Simulation summary

## SiH₄(ads) on clean Nb(110), coverage 0.81 per nm², reacted: split into SiH (on Nb) and 3 × H (on Nb), 3 Si-H bonds opened
RPBE results
shortest Si-Nb bond length between adsorbate and surface: 2.48 Å